Calculated properties

HfZrO4 (space group Pc), cobalt substituting for hafnium (CoHf), polar orthorhombic phase, Hf and Zr in alternate (001) planes, charge +1, spin 1, about C1 symmetry, nucleus: O with 1 Co at 1.85 Å and 2 Zr at 2.09 to 2.21 Å, 1.85 Å from the atom with the most spin by r2SCAN on HSE06 geometries (remark: a lower, rearranged state exists; the ground state is unsure; in a test radical the isotropic part was over 25% off the all-electron value) => isotropic ¹⁷O hyperfine constant A_iso -5.74 MHz, ¹⁷O anisotropic hfi parameter (A∥ − a)/2 -8.01 MHz
β-Si3N4 (space group P63/m), Hf on Si's site next to Mg on Si's site, net spin 1 μB at charge -1 and 0 μB at charge -2 by r²SCAN => configuration coordinate displacement ΔQ for the -1/-2 transition 1.39 amu^½ Å, ΔR_max between charge states -1 and -2 0.11 Å
melt-quenched amorphous InGaZnO4 (quench rate 3 K/ps), O atom (bonded to 2 In and 1 Zn; 3.56 Å from the defect) at an O vacancy with one H 3.7 Å away (charge -1; as H on metal; the missing O was bonded to 1 In, 1 Ga and 2 Zn; the metals nearest to the vacant site are Ga at 1.2 Å, Ga at 1.7 Å, Ga at 2.8 Å, Zn at 3.0 Å and In at 3.3 Å) by r²SCAN (remark: not checked against measurements; a learned potential made the glass; it may ionize in a larger cell; metals trap two of the electrons, and in HSE06 such forms are almost never as stable as charge +1; without the cell's charged background, about 0.2 eV higher per unit of positive charge; with the core hole its sign may differ) => initial-state chemical shift of the O 1s binding energy from its mean in the defect-free film -0.44 eV, initial-state chemical shift of the O 1s XPS binding energy from the same atom's defect-free value -0.02 eV
dissociation of adsorbed SiH3N(CH3)2 into adsorbed N(CH3)2 and SiH3 on the Si-terminated NbSi2(10-12) surface precovered with 13.7 silicon atoms per nm², surface cell area 1.53 nm² by rev-vdW-DF2 (remark: this method missed its lab check on clean surfaces' barriers; the surface itself rearranges; the layer rearranges into a higher form than its reference, and a lower one may exist; the layer has a lower arrangement that the search missed) => reverse E_a relative to isolated adsorbed products 1.05 eV
Y-doped zinc-blende Zn0.67Mg0.33O (12.5% of cation sites) with 6.25% compensating cation vacancies, σ = 0, single SQS configuration, Zn23Mg16Y6O48 by r2SCAN+rVV10 (remark: not checked against measurements) => lattice parameter a 4.582 Å
monoclinic ZrO2 (space group P2_1/c), complex of magnesium substituting for zirconium and silicon substituting for zirconium (MgZr–SiZr), charge -1, spin 1/2, about C1 symmetry, nucleus: Zr with 7 O at 2.04 to 2.30 Å, 2.15 Å from the atom with the most spin by DD-PBE0 on HSE06 geometries (remark: this charge is never the stable one; the isotropic part lacks core polarization) => anisotropic component (A∥ − A_iso)/2 of the ⁹¹Zr hyperfine tensor -0.59 MHz
α-cristobalite SiO2(101) slab bearing 4.9 single silanols (≡Si-OH) per square nanometer of surface, band of the bend of OH bonded to Si (mixed with the Si-O stretch of OH bonded to Si; 2 modes per cell) at the reacting site before the step O-SiMe3* + MgCp2 → O-Mg(C5H5)* + Si(C5H5)Me3 (earlier: SiMe3(NMe2) binds at O-H and loses NMe2 as HNMe2), cell area 1.6 nm² by r2SCAN+rVV10 => share of the assigned vibration in the band 43 %
homogeneous gas reaction in which Al(C2H5)2F and Zn(C2H5)2 swap ligands to yield Al(C2H5)3 and Zn(C2H5)F by r2SCAN-D4//ωB97X-D3(BJ) (remark: not checked against measurements) => enthalpy change of the reaction at 298 K 86.0 kJ/mol
O-vacancy defect near the interface of an amorphous ZrO2 film on amorphous Al2O3, a-Al2O3 side, 4.1 Å from interface 1, site with 3 Al nearest neighbors by TASK (remark: one site in one model; includes a wider rearrangement of the stack; not converged with the cell's size; the same calculation in HSE06 missed its lab check) => thermodynamic transition level ε(+1/0) relative to the valence band maximum of amorphous ZrO2 3.93 eV
bare (111)-oriented palladium surface, surface Pd atom (bonded to 9 Pd, and to C of the adsorbate; 0.2 Å above the adsorbate-free surface's top heavy atom; one of 2 alike) beside reacted GaMe3 (split into CH3Ga (on Pd) and 2 × CH3 (on Pd)), 0.95 nm⁻² coverage by RPBE ΔSCF on r2SCAN+rVV10 geometries (remark: its lab check passed, but had no case like this; other products may be lower) => Pd 3d5/2 core-level binding energy relative to E_F (calibrated against one experimental peak) 335.79 eV, XPS chemical shift of Pd 3d5/2 from the substrate component 0.71 eV
gaseous GeMe3(OPh), name: trimethyl(phenoxy)germane by G0W0@ωB97X-D3(BJ)//ωB97X-D3(BJ) => binding energy of occupied level 19, counted from the highest, with levels of like energy grouped 19.6 eV
reaction of [Ti(C2O4)(OH)2(H2O)2] with C2H2O4 in water to give [Ti(C2O4)2(H2O)3] and H2O, ligand, in any protonation state: oxalate by ωB97M-V/SMD//B3LYP-D4 with no outer waters (remark: not checked against measurements, and ωB97M-V/SMD's mean absolute error on binding constants is 9.3 log units) => base-10 logarithm of the equilibrium constant at 25 °C -2.1, standard reaction free energy ΔG° at 25 °C 11.8 kJ/mol